Compound & Symmetry & Case & Functional & Remark & Formation energy [eV] \\
\hline
tetragonal Cu₅AgP & P4/mmm & neutral Cu vacancy (V_Cu) (11-fold site), 28-atom cell, from the pure elements & DFT (PBEsol) & - & 0.71 \\
trigonal Bi₂Sn₆Pd & P31m & neutral Sn vacancy (V_Sn) (2-fold site), 27-atom cell, from the pure elements & DFT (PBEsol) & - & 0.67 \\
trigonal Sn₂SrTe₃ & P-3m1 & neutral O interstitial defect (Oᵢ), 24-atom cell, from the pure elements & hybrid DFT (HSE06) & doubtful: it includes the strain energy of another functional's geometry & -1.41 \\
tetragonal Al₉NbTi₂ & I4/mmm & neutral Ti vacancy (V_Ti), 48-atom cell, from the pure elements & PET-MAD-S 1.6 (machine-learned potential) & - & 2.95 \\
Rb3RhF6 & P-1 & neutral Rb vacancy (6-fold site), 30-atom cell, from the pure elements & GAM & doubtful: it includes the strain energy of another functional's geometry & 3.45 \\
orthorhombic RhAgGeS₄ & Imma & neutral Rh vacancy (V_Rh), 28-atom cell, from the pure elements & AM05 & doubtful: it includes the strain energy of another functional's geometry & 4.34 \\
cubic AuLi₂Ge & F-43m & neutral Au antisite on the Li site (Au_Li) (next to 4 Ge and 4 Li), 32-atom cell, from the pure elements & DFT (r2SCAN) & - & 1.22 \\
tetragonal ordered Hg₀.₂Zn₀.₈S & I-4 & neutral H interstitial defect (Hᵢ), 30-atom cell, from the pure elements & WC & doubtful: it includes the strain energy of another functional's geometry & 1.81 \\
tetragonal Ga₄Cu₃PdY₂ & P-4m2 & neutral Ga vacancy (V_Ga) (site 3 of 3), 30-atom cell, from the pure elements & r2SCAN+SOC & doubtful: it includes the strain energy of another functional's geometry & 1.83 \\
tetragonal Ru₂NbZr & P4/mmm & neutral Nb antisite on the Ru site (Nb_Ru), 32-atom cell, from the pure elements & DFT (PBEsol) & - & -0.02 \\
tetragonal NbTiSi₂As₂ & P4mm & neutral As vacancy (V_As) (next to 4 As, 4 Nb and 1 Ti), 24-atom cell, from the pure elements & DFT (PBEsol) & - & 3.22 \\
tetragonal Ga₂NiPtSr & P4/nmm & neutral Ni antisite on the Ga site (Ni_Ga) (4-fold site), 30-atom cell, from the pure elements & DFT (PBEsol) & - & 1.35 \\
K2BaThS4 & P2/m & neutral Kr interstitial, 32-atom cell, from the pure elements & PET-OMat-S+D3(BJ) (machine-learned potential) & - & 1.79 \\
cubic Rh₂Pu & Fd-3m & neutral Rh vacancy (V_Rh), 24-atom cell, Pu-rich & DFT (PBEsol) & - & 1.17 \\
monoclinic CaBaGeS₄ & P2₁/m & neutral Ge antisite on the Ca site (Ge_Ca), 56-atom cell, from the pure elements & DFT (PBEsol) & - & 4.16 \\
PbC2N2S2 & C2/c & neutral C vacancy, 28-atom cell, from the pure elements & DFT (LDA) & doubtful: it includes the strain energy of another functional's geometry & 1.48 \\
Mn6Co5Ni & Immm & neutral Mn vacancy (next to 7 Co and 1 Ni), 24-atom cell, from the pure elements & DFT (PBEsol) & - & 2.31 \\
tetragonal BiIn₂Ag₉ & P4/mmm & neutral In interstitial (Inᵢ), 24-atom cell, from the pure elements & DFT (r2SCAN) & doubtful: the cell, or its vacuum, may be too small for this result & 1.87 \\
rhombohedral Sn₄Pd₂Sb & R-3m & neutral Sn antisite on the Sb site (Sn_Sb), 28-atom cell, from the pure elements & PET-OMat-S (machine-learned potential) & - & -0.07 \\
Mo2P3As & Cm & neutral As vacancy, 36-atom cell, from the pure elements & MACE-MPA-0 (machine-learned potential) & - & 1.91 \\
monoclinic BiY₄AsTe₂ & P2/m & neutral As vacancy (V_As), 32-atom cell, from the pure elements & DFT (LDA) & doubtful: it includes the strain energy of another functional's geometry & 4.60 \\
orthorhombic LaPSe & Pnma & neutral La vacancy (V_La), 24-atom cell, from the pure elements & MS1 & doubtful: it includes the strain energy of another functional's geometry & 7.30 \\
rhombohedral Hg₃Cd₄S₆Se & R3m & neutral Hg vacancy (V_Hg) (next to 1 S and 3 Se), 42-atom cell, from the pure elements & r2SCAN+D3(BJ)-ATM & - & 2.26 \\
rhombohedral CoFe₆ & R-3m & neutral C interstitial defect (Cᵢ), 28-atom cell, Co-rich & DFT (r2SCAN) & doubtful: it includes the strain energy of another functional's geometry & 1.62 \\
monoclinic ordered CdS₀.₄Se₀.₆ & Cm & neutral Se vacancy (V_Se) (site 1 of 3), 30-atom cell, from the pure elements & r2SCAN+rVV10 & - & 2.92 \\
monoclinic Nb₂PdSe₆ & C2/m & neutral Se vacancy (V_Se) (site 3 of 3), 27-atom cell, from the pure elements & rVV10 & - & 1.61 \\
Cd2HgS3 & P63mc & neutral Cd vacancy (site 2 of 2), 36-atom cell, from the pure elements & vdW-DF-cx & doubtful: it includes the strain energy of another functional's geometry & 3.83 \\
PtAgCuAl9 & P4mm & neutral Al-on-Pt antisite, 48-atom cell, from the pure elements & hybrid DFT (HSE06) & doubtful: it includes the strain energy of another functional's geometry & 2.05 \\
HfTiSSe3 & - & neutral Ti vacancy in a sheet, 36-atom cell, from the pure elements & DFT (PBEsol) & - & 5.80 \\
hexagonal Sn₆Nb₆Sr & P6/mmm & neutral Sn vacancy (V_Sn) (site 1 of 3), 26-atom cell, from the pure elements & DFT (r2SCAN) & - & 3.83 \\
orthorhombic WNb₂TaSe₈ & Pmm2 & neutral Se antisite on the Ta site (Se_Ta), 48-atom cell, from the pure elements & rVV10 & - & 3.11 \\
Au2Ag3 & C2/m & neutral B interstitial, 30-atom cell, Ag-rich & SG4 & doubtful: it includes the strain energy of another functional's geometry & 1.53 \\